Simulation summary

Task: estimate the r2SCAN+SOC result for a neutral ruthenium-on-aluminum antisite defect in TiNb2Ru4Al (R-3m) (32-atom host supercell).
Answer: average DOS within approximately ±0.4 eV of the Fermi level 0.427 states/eV per atom

Q: What does LDA give for the HfSiC2(010) surface (Pmc21) (12.4 Å thick layer)?
A: The ionization potential (IP) is 4.00 eV.

Task: estimate the r²SCAN result for Cl substituting for O (2-fold site) in KLiSO4 (P63) (1 in 24).
Answer: mean nearest-neighbor distance d_NN of the dopant site 2.280 angstrom and relative variation of the volume per atom 7.569 %

Task: estimate the GGA-PBEsol result for platinum at the lithium position (next to 1 As, 3 Li and 2 Sb) in Cs2Li4AsSb (Pmm2) (substitution level 1/16).
Answer: calculated E_gap (HOMO-LUMO) 0.000 eV

Task: estimate the GGA-PBEsol result for La4Ni3CO7 (C2) (middle one of the dopant pairs) (remark: doubtful: the reference from which the result counts may be unsound).
Answer: pairwise interaction energy ΔE_int (positive = repulsive) -0.501 eV

Q: What does r2SCAN+SOC give for the (110) surface of AgCu2 (I4/mmm) (9.6 Å film)?
A: The work function is 4.33 eV.

Q: What does r2SCAN+rVV10 give for Ni12AlSi3 (P4/mmm) (remark: doubtful: it includes the strain energy of another functional's geometry)?
A: The enthalpy of formation is -0.44 eV per atom.

Task: estimate the r2SCAN+SOC result for a neutral silver-on-rhodium antisite defect in Ba8Rh3Ag (R-3m) (24-site supercell, all Δμ = 0 relative to the elemental phases) (remark: doubtful: it includes the strain energy of another functional's geometry).
Answer: energy of formation 0.09 eV

Q: What does HISS+SOC give for the yttrium disulfide(010) surface (C2/m) (4.3 Å thick layer) (remark: doubtful: it includes the strain energy of another functional's geometry)?
A: The specific surface energy is 0.65 J m⁻².

Task: estimate the r²SCAN result for ScGa11Ge6O30 (P1).
Answer: average distance d_avg from Ga to the 6 nearest atoms 1.997 angstrom

Task: estimate the HSE result for Ti6CuGa2 (P-62m).
Answer: average DOS within approximately ±0.2 eV of the Fermi level 0.677 states/eV per atom

Q: What does r²SCAN give for a neutral Sc vacancy in ScCrS3 (R-3) (30-atom cell)?
A: The total spin moment m_s of the cell is 15 Bohr magnetons and the maximum spin magnetic moment on a single atom is 2.873 Bohr magnetons.

Q: What does r²SCAN give for a neutral native strontium interstitial in SrMnNiGe2 (I-4m2) (25-atom host supercell)?
A: The largest displacement of a host atom is 1.335 angstrom.

Q: What does LAK give for iodine at the selenium position in magnesium indium selenide (I-4) (substitution level 1/20) (remark: doubtful: it includes the strain energy of another functional's geometry)?
A: The ΔE_sub is 1.44 eV.

Task: estimate the GGA-PBEsol result for the YbNi4P2(001) surface (P42/mnm) (8.8 Å thick layer).
Answer: calculated bandgap energy 0.00 eV
Experiment gives bulk YbNi4P2 (P42/mnm) a band gap of 0 eV (metallic, no gap).

Q: What does SevenNet-0+D3(BJ) (machine-learned potential) give for Ti2GeO6 (P42/mnm)?
A: The bulk modulus K is 206 GPa.

Task: estimate the GGA-PBEsol result for tin at the aluminum position (4-fold site) in Sr3Pd2Al9 (Immm) (3.7% Sn doping) (remark: doubtful: the cells may differ in a second way, such as a distortion that only some of them made, so their differences needn't come from the stated change).
Answer: average DOS within approximately ±0.4 eV of the Fermi level 0.398 states/eV per atom

Q: What does SevenNet-l3i5 (machine-learned potential) give for La2Pd6Al (P-3m1)?
A: The bulk modulus K is 108 GPa.

Task: estimate the r²SCAN result for germanium at the arsenic position in Ti4AuAsN2 (P-6m2) (substitution level 1/4).
Answer: unit-cell parameter a 3.085 angstrom, lattice parameter c 12.69 angstrom, average distance from the impurity site to the 6 nearest atoms 2.616 angstrom and relative variation of the volume per atom -0.140 %

Task: estimate the HSEsol result for the (010) surface of Mg2Zn3SSe4 (Cm) (4.0 Å film) (remark: doubtful: it includes the strain energy of another functional's geometry).
Answer: specific surface energy 0.40 J m⁻²

Task: estimate the r²SCAN result for the Mn3Rh(111) surface (Pm-3m) (4.1 Å thick layer).
Answer: average DOS within approximately ±0.2 eV of the Fermi level 1.399 states/eV per atom

Task: estimate the GGA-PBEsol result for Ta2MoMnRu2 (I4mm).
Answer: calculated bandgap energy 0.00 eV

Task: estimate the HSE result for the MgZn2O3(110) surface (C2221) (12.9 Å thick layer).
Answer: average nearest-neighbour interatomic distance 1.938 angstrom, slab thickness between the outermost nuclei 12.18 angstrom and shortest interatomic distance d_min 1.876 angstrom

Task: estimate the LDA+U result for MgFe2P2O8 (P1).
Answer: maximum spin magnetic moment on a single atom 3.582 Bohr magnetons

Q: What does LDA give for the Ca2MgRh2(100) surface (P4/mbm) (6.9 Å thick layer)?
A: The work function is 3.23 eV.

Task: estimate the GAM result for the LaRhGeO(100) surface (P4/nmm) (4.1 Å thick layer) (remark: doubtful).
Answer: work function 3.94 eV

Q: What does GGA-PBEsol give for the InGaAs2(100) surface (P-4m2) (18.7 Å thick layer)?
A: The calculated smallest valence-to-conduction band gap at the same k-point is 0.419 eV.
In the lab, bulk Ga0.5In0.5As (alloy, F-43m) shows a band gap of 0.75 eV.

Q: What does HSE give for the Rb2OsO4(101) surface (I-42m) (5.1 Å thick layer)?
A: The electron affinity (EA) is 1.77 eV.

Task: estimate the GGA-PBEsol result for Zr4NiP (P4/mcc).
Answer: average DOS within approximately ±0.4 eV of the Fermi level 0.919 states/eV per atom

Q: What does HSE give for the Ge2STe(110) surface (P21/m) (9.9 Å thick layer)?
A: The average nearest-neighbour interatomic distance is 2.505 angstrom, the slab thickness between the outermost nuclei is 10.05 angstrom and the shortest interatomic distance d_min is 2.325 angstrom.

Q: What does GGA-PBEsol give for the (110) surface of YSc2In2N5 (I4/mmm) (4.6 Å film) (remark: doubtful: the gap is so narrow that the bands may be crossed or inverted)?
A: The calculated bandgap energy is 0.04 eV.

Q: What does r²SCAN give for a neutral native bismuth interstitial in NaGeBiTe3 (P3m1) (24-atom host supercell) (remark: doubtful: the moment doesn't fit the electron count, so bands are partly filled on this k-mesh)?
A: The total spin moment m_s of the cell is 0.577 Bohr magnetons and the maximum spin magnetic moment on a single atom is 0.080 Bohr magnetons.